Calculations on ZrTi₅Sn₂O (space group Cm) with DFT (PBEsol) yield a volume of 16.3 Å³/atom.
With hybrid DFT (HSE06), we obtain for LaFeCuAl₅ (space group Imm2) (+2.25% shear strain between [001] and [010]) a calculated band gap of 0.00 eV.
With DFT (PBEsol), we obtain for Na₂TaNbO₆ (space group Imm2) an energy of formation of -2.65 eV/atom.
With DFT (PBEsol), we obtain for B₄As₃P (space group P-43m) a bulk modulus of 148 GPa.
Calculations on Hg₄Zn₃Se₂Te₅ (space group R3m) (+1.5% shear strain between [1-100] and [0001]) with DFT (r2SCAN) yield an energy relative to the unstrained cell of 0.319 meV/atom and a shear stress of 0.233 GPa.
Calculations on Pb4CdS3Se2 (space group R3m) (-0.75% biaxial strain in the (11-20) plane) with SevenNet-l3i5 (machine-learned potential) yield a volume of 26.7 Å³/atom.
With DFT (PBEsol), we obtain for MnFe2MgN (space group P4/mmm) a density of states within about 0.2 eV of the Fermi level of 0.808 states/eV per atom, a spin polarisation near the Fermi level of -26.89 %, a shear modulus (Hill average) of 107.9 GPa, a Young's modulus (Hill average) of 273.9 GPa, an elastic constant C11 of 337.1 GPa and an elastic constant C12 of 109.0 GPa.
Calculations on PbClI (space group Pnma) with r2SCAN+rVV10 (remark: doubtful: two programs disagree under rev-vdW-DF2) yield a volume of 30.2 Å³/atom.
Calculations on Fe₂Ga₃ (space group P-3m1) with DFT-LDA yield a lowest optical phonon at the zone centre (negative if imaginary) of 98.90 cm⁻¹.
Calculations on C₄H₅IN₂O (space group P-1) (-1.5% biaxial strain in the (010) plane) with r2SCAN+D3(BJ)-ATM yield a mean electron mass of 1.46 m_e.
With DFT (r2SCAN), we obtain for Ta₅Pb₂C₃ (space group R-3m) a density of 14.77 g/cm³, a mean distance to the nearest neighbour of 2.366 Å, a lattice constant a of 3.227 Å, a lattice constant c of 50.67 Å and a mean distance from the Pb site to its 12 nearest neighbours of 3.148 Å.
With PET-OMat-S (machine-learned potential), we obtain for Ru4CoCu3Al8 (space group Amm2) (remark: without LO-TO splitting) a top optical phonon of 394 cm-1.